Calculated properties

| Formula | Space group | System | Method | Remark | Result |
|---|---|---|---|---|---|
| Ti3Ir2Zn3 | P-62m | (10-10) surface, 18.1 Å film | r2SCAN | - | average nearest-neighbor distance ⟨dNN⟩ 2.586 Å; distance between the top and bottom atomic planes of the slab 16.40 Å; minimum distance between any two atoms 2.452 Å |
| HfCuSi2 | - | (100) surface slab, roughly 7 Å in thickness, outermost Cu sites occupied by Au | PBEsol | - | average nearest-neighbor distance ⟨dNN⟩ 2.534 Å; height difference Δz between the highest and lowest atoms 5.949 Å; first-neighbor distance from a substitutional site to the film's host atoms 2.529 Å |
| Ag2Cu2TeO6(010) surface | No. 12 | d_slab = 13.2 Å | r2SCAN | not the ground state | average nearest-neighbor distance ⟨dNN⟩ 2.016 Å; distance between the top and bottom atomic planes of the slab 11.33 Å; minimum distance between any two atoms 1.926 Å |
| NbVB(001) surface | No. 139 | d_slab = 6.5 Å | r2SCAN | - | average nearest-neighbor distance ⟨dNN⟩ 2.364 Å; distance between the top and bottom atomic planes of the slab 4.401 Å; minimum distance between any two atoms 2.341 Å |
| Mn2Zn5 | - | (001) surface slab, ~10 Å slab cut parallel to {11-23} of the hexagonal parent structure, with Fe occupying the outermost Mn sites | PBEsol | - | average nearest-neighbor distance ⟨dNN⟩ 2.512 Å; height difference Δz between the highest and lowest atoms 9.335 Å; first-neighbor distance from a substitutional site to the film's host atoms 2.385 Å |
| silver(I) fluoride (AgF) | No. 194 | (10-10) face, d_slab = 5.3 Å | r2SCAN | doubtful: the cell's symmetry or starting geometry may have kept it from a lower structure | average nearest-neighbor distance ⟨dNN⟩ 2.313 Å |
| LaZnAl(100) surface | No. 44 | d_slab = 6.9 Å | r2SCAN | - | average nearest-neighbor distance ⟨dNN⟩ 2.823 Å; distance between the top and bottom atomic planes of the slab 4.941 Å; minimum distance between any two atoms 2.602 Å |
| Li2RuSnO6(100) surface | No. 34 | d_slab = 9.8 Å | r2SCAN | - | average nearest-neighbor distance ⟨dNN⟩ 1.869 Å; distance between the top and bottom atomic planes of the slab 9.503 Å; minimum distance between any two atoms 1.691 Å |
| BaMg2Au(001) surface | No. 63 | d_slab = 16.8 Å | r2SCAN | - | average nearest-neighbor distance ⟨dNN⟩ 2.934 Å; distance between the top and bottom atomic planes of the slab 15.50 Å; minimum distance between any two atoms 2.760 Å |
| Fe3GaAl(10-11) surface | No. 166 | d_slab = 16.7 Å | PBEsol | - | average nearest-neighbor distance ⟨dNN⟩ 2.422 Å; distance between the top and bottom atomic planes of the slab 15.60 Å; minimum distance between any two atoms 2.306 Å |
| MgCdSSe(010) surface | No. 26 | d_slab = 14.4 Å | HSE06 | - | average nearest-neighbor distance ⟨dNN⟩ 2.505 Å; distance between the top and bottom atomic planes of the slab 12.35 Å; minimum distance between any two atoms 2.459 Å |
| La6Ag5Al(100) surface | No. 65 | d_slab = 7.9 Å | r2SCAN | - | average nearest-neighbor distance ⟨dNN⟩ 3.191 Å; distance between the top and bottom atomic planes of the slab 5.626 Å; minimum distance between any two atoms 3.110 Å |
| TiNb2Ga2 | - | (100) surface slab, approximately 14 Å thick, indexed in the ordered unit cell, with Ge on the outermost Ga sites | PBEsol | - | average nearest-neighbor distance ⟨dNN⟩ 2.573 Å; height difference Δz between the highest and lowest atoms 12.23 Å; first-neighbor distance from a substitutional site to the film's host atoms 2.527 Å |
| MgRh2Si(110) surface | No. 225 | d_slab = 6.3 Å | r2SCAN | - | average nearest-neighbor distance ⟨dNN⟩ 2.510 Å; distance between the top and bottom atomic planes of the slab 5.078 Å; minimum distance between any two atoms 2.453 Å |
| NiCuAl3 | - | (11-20) surface slab, roughly 8 Å in thickness, outermost Al sites occupied by Mg | PBEsol | - | average nearest-neighbor distance ⟨dNN⟩ 2.439 Å; height difference Δz between the highest and lowest atoms 7.844 Å; first-neighbor distance from a substitutional site to the film's host atoms 2.537 Å |
| TiNi8 | I4/mmm | (110) surface, 15.8 Å film | r2SCAN | - | average nearest-neighbor distance ⟨dNN⟩ 2.442 Å; distance between the top and bottom atomic planes of the slab 14.04 Å; minimum distance between any two atoms 2.404 Å |